Ti4As2O11 (space group C2/c, monoclinic) by derived from a search for surface states (r²SCAN) -> surface-to-bulk band gap ratio (semilocal DFT) 82 %